{"compound": "Si→P substitution at the coincident-site-lattice interface of C54 TiSi2(001) and two-layer graphene", "system": "one solute atom per 0.59 nm², matched at 1:4 surface cells, rotated by 0.1°, graphene strained by -2.8% and -3.4%, with a the shortest axis and c the longest", "method": "r2SCAN+rVV10", "remark": "not checked against measurements; an idealized interface, with no sites tried inside the graphene; the fracture surfaces are metastable", "free-surface segregation energy from a substitutional site in bulk TiSi2 (negative if bound) (solute on the TiSi2 fracture surface) [eV]": -0.53}
{"compound": "GaSb", "space_group": "F-43m", "system": "in shear on (001) along [110], other stresses relaxed", "method": "RPBE", "remark": "not checked against measurements", "engineering shear strain at the peak stress [%]": 28}
{"compound": "non-crystalline In-Zn oxide of metal composition In:Zn = 2:1", "system": "O atom (bonded to 4 In at 2.07 to 2.25 Å), defect-free, quenched sample 4", "method": "r²SCAN", "remark": "such values missed their lab check; a learned potential made the glass", "quadrupole coupling C_Q of ¹⁷O [MHz]": 0.51, "field-gradient asymmetry η": 0.34}
{"compound": "F/a-SiO2 at 4.1 F atoms nm⁻²", "system": "surface Si atom (bonded to 4 O, and to N of the adsorbate; 1.2 Å below the adsorbate-free surface's top heavy atom) beside intact adsorbed Hf(NEtMe)4, coverage 0.69 per nm²", "method": "r2SCAN ΔSCF on r2SCAN+rVV10 geometries", "remark": "its lab check passed, but had no case like this; one small patch, and a learned potential made the glass; the surface is metastable, as it has a lower form", "core-level Si 2p3/2 binding energy (from the vacuum level of the adsorbate-free surface, calibrated to one measured line) [eV]": 109.04, "core-level Si 2p3/2 binding-energy shift (relative to the substrate's own line) [eV]": -0.46, "initial-state part of the Si 2p3/2 shift (relative to the substrate's own line) [eV]": 0.07, "final-state (screening) part of the Si 2p3/2 shift (relative to the substrate's own line) [eV]": -0.53}